compound	case	method	remark	isotropic ¹¹⁹Sn hyperfine coupling constant A<sub>iso</sub> [MHz]	axial component b of the tin-119 hyperfine tensor (A∥ = A<sub>iso</sub> + 2b) [MHz]
tetragonal rutile tin dioxide	V<sub>Sn</sub>, charge -3, spin 1/2, about C1 symmetry, nucleus: Sn with 6 O at 2.01 to 2.08 Å, 2.06 Å from the atom with the most spin	PBEsol on HSE06 geometries	the isotropic part lacks core polarization	248	3.85